Calculated properties

At the HSEsol level, Cr$_2$AlC MAX phase shows a spin magnetic moment μ$_S$ on the chromium atom of 1.81 Bohr magnetons and a spin magnetic moment μ$_S$ on the carbon atom of 0.18 Bohr magnetons.

According to revPBE+D3, CrSb$_2$ (Pnnm) (remark: D3 may have made this false) has a spin magnetic moment μ$_S$ on the chromium atom of 2.49 Bohr magnetons. In the lab, it shows an ordered moment of 1.94 μB (marcasite/loellingite type, for Cr, 4 K, neutron diffraction).

At the optB86b-vdW level, eskolaite (Cr$_2$O$_3$) shows a spin magnetic moment μ$_S$ on the chromium atom of 2.19 Bohr magnetons. In the lab, it shows an ordered moment of 2.8 μB (corundum, for Cr, neutron diffraction).

At the revTPSS level, FeSi-type CrSi shows a spin magnetic moment μ$_S$ on the chromium atom of 0.54 Bohr magnetons.